formula	symmetry	case	method	remark	energy relative to the P2/m order [meV/atom]
ordered Ta0.5Nb0.5W	C2/m, No. 12	C2/m chemical order, 67% hetero-pairs	SCAN	doubtful: it includes the strain energy of another functional's geometry	-8.935